First-principles data

1. 4-layer stack of WSi2N4 in AbBcBbA CaAbAaC AbBcBbA BcCaCcB stacking, sites lettered from the bottom, anions in capitals: DFT-LDA (remark: not checked against measurements) vdW gap d_vdW between layers 1 and 2 from the bottom (atomic plane to atomic plane) 2.999 Å, vdW gap d_vdW between layers 2 and 3 from the bottom (atomic plane to atomic plane) 2.997 Å, vdW gap d_vdW between layers 3 and 4 from the bottom (atomic plane to atomic plane) 3.000 Å
2. 4-layer stack of GaSe in AbbA CaaC BccB CbbC stacking, sites lettered from the bottom, anions in capitals: r2SCAN+rVV10 vdW gap d_vdW between layers 1 and 2 from the bottom (atomic plane to atomic plane) 3.303 Å, vdW gap d_vdW between layers 2 and 3 from the bottom (atomic plane to atomic plane) 3.299 Å, vdW gap d_vdW between layers 3 and 4 from the bottom (atomic plane to atomic plane) 3.331 Å
3. 6-layer stack of BN in Ab Bc Ab Bc Ca Bc stacking, sites lettered from the bottom, anions in capitals: rev-vdW-DF2 (remark: not checked against measurements) vdW gap d_vdW between layers 1 and 2 from the bottom (atomic plane to atomic plane) 3.272 Å, vdW gap d_vdW between layers 2 and 3 from the bottom (atomic plane to atomic plane) 3.258 Å, vdW gap d_vdW between layers 3 and 4 from the bottom (atomic plane to atomic plane) 3.257 Å, vdW gap d_vdW between layers 4 and 5 from the bottom (atomic plane to atomic plane) 3.261 Å, vdW gap d_vdW between layers 5 and 6 from the bottom (atomic plane to atomic plane) 3.272 Å
4. a 3-layer stack of α-In2Se3-type Ga2Se3 (fourfold side down) in AbBcA BcCaB CaAbC stacking, sites lettered from the bottom, anions in capitals: rev-vdW-DF2 (remark: not checked against measurements; rough, as the gap is nearly or fully closed; sensitive to the choice of valence shells) vdW gap d_vdW between layers 1 and 2 from the bottom (atomic plane to atomic plane) 3.097 Å, vdW gap d_vdW between layers 2 and 3 from the bottom (atomic plane to atomic plane) 3.098 Å
5. GaS 4-layer slab, AbbA/BccB/CaaC/AccA stacking, sites lettered from the bottom, anions in capitals: optB86b-vdW (remark: not checked against measurements) vdW gap d_vdW between layers 1 and 2 from the bottom (atomic plane to atomic plane) 3.126 Å, vdW gap d_vdW between layers 2 and 3 from the bottom (atomic plane to atomic plane) 3.121 Å, vdW gap d_vdW between layers 3 and 4 from the bottom (atomic plane to atomic plane) 3.157 Å